conversion of the ring species cyclo[CH2CHCHCH2CHCHCHCH]* to cyclo[CH2CHCHCHCHCHCHCH]* with release of H* onto Rh(100) by rev-vdW-DF2 (remark: this method missed its lab check) -> forward barrier Ea,fwd, referenced to the adsorbed reactant 0.59 eV, TS energy vs. gas-phase reactant -3.15 eV